Compound & Symmetry & Case & Method & Result \\
\hline
LaICl$_{2}$ & P2$_{1}$/m & - & DFT-r2SCAN & electronic permittivity 4.30 \\
Sn$_{3}$SrBa$_{3}$Si & Imm2 & - & DFT-PBEsol & density 5.24 g/cm³; states at Fermi level 0.33 per eV per atom \\
AlAcO$_{3}$ & Pm$\bar{3}$m & temperature: 300 & DFT-r2SCAN & lattice thermal conductivity in its best direction at 300 K by the Boltzmann equation in r2SCAN 15.78 W/(m K); lattice thermal conductivity in its worst direction at 300 K by the Boltzmann equation in r2SCAN 15.78 W/(m K); ratio of the best direction's lattice thermal conductivity to the worst's at 300 K by the Boltzmann equation in r2SCAN 1.00; mean lattice thermal conductivity with one isotope of each element at 300 K by the Boltzmann equation in r2SCAN 15.80 W/(m K); mean width of the phonons, as a share of their frequency, in r2SCAN at 300 K 1.5 %; free path beyond which half of the heat is carried at 300 K by the Boltzmann equation in r2SCAN 24.8 nm \\
Mo$_{2}$O$_{6}$·H$_{2}$O & P$\bar{1}$ & - & r2SCAN+rVV10 & density 4.25 g/cm³; energy above competing phases 0 meV/atom; cohesive energy 5.15 eV/atom \\
FeCaO$_{3}$ & R$\bar{3}$c & - & r2SCAN+U & net moment 0.80 μB/atom \\
Sb$_{2}$S$_{2}$ICl & Pmc2$_{1}$ & - & HSE06+D3 & energy of formation -0.49 eV/atom \\
ZrCs$_{2}$Cl$_{6}$ & Fm$\bar{3}$m & - & r2SCAN+rVV10 & highest vibration at Γ, without the longitudinal shift 323 cm⁻¹; strongest Raman line between 120 and 400 cm⁻¹ 162 cm⁻¹; scattering efficiency of the strongest Raman line between 120 and 400 cm⁻¹ 271.0 10⁻⁹ per cm and steradian; scattering efficiency of all the Raman lines between 120 and 400 cm⁻¹, longitudinal ones aside 419.6 10⁻⁹ per cm and steradian; share of the strongest Raman line between 120 and 400 cm⁻¹ in the spectrum's area 61 % \\
Ca$_{2}$NI & R$\bar{3}$m & - & r2SCAN+rVV10 & mean electron mass 0.57 m_e \\